Computed values

ZnIn₂S₄ (zinc indium sulfide), 2D sheet, -1.2% biaxial strain in its plane by PET-MAD-S 1.6 (machine-learned potential) (remark: without LO-TO splitting) → highest zone-center phonon 391 cm⁻¹
ordered In₀.₅Al₀.₅N (P3m1), -1% biaxial strain in the (11-20) plane by HSE06@PBE → calculated smallest direct gap 2.102 eV; vs measured: In0.5Al0.5N (alloy, wurtzite, P63mc): optical gap = 2.56 eV (film, sputtered on sapphire, degenerate n-type 10^20-10^21 cm-3, Burstein-Moss shifted)
MnCo2 (Fd-3m) by PET-OMat-S (machine-learned potential) → volume 12.3 Å³ per atom
Cr₃V₂N₅ (chromium vanadium nitride) (R-3m), at 15 GPa by GGA-PBEsol (remark: doubtful) → density of states within about 0.2 eV of the Fermi level 0.656 states/eV per atom
Na2TaSbO6 (Fm-3m), at 12 GPa by PET-MAD-S 1.6+D3(BJ) (machine-learned potential) → volume 11.4 Å³ per atom
CaRb₂H₂Cl₂ (P4/mmm) by PBE+D3(BJ) → electron effective mass 0.88 electron masses
SnWO₅ (tin tungsten oxide) (Pmn2₁) by GGA-PBE → density 6.258 g/cm³, mean distance to the nearest neighbour 1.900 Å, lattice constant a 3.817 Å, lattice constant b 3.893 Å, lattice constant c 13.66 Å, mean distance from the Sn site to its 5 nearest neighbours 2.044 Å
BaSrTi2O6 (Fm-3m), -4.5% uniaxial strain along [111] by GGA-PBEsol → hole mass (harmonic mean over directions) 1.137 m_e, energy relative to the unstrained cell 24.98 meV/atom, uniaxial stress, positive in tension -14.42 GPa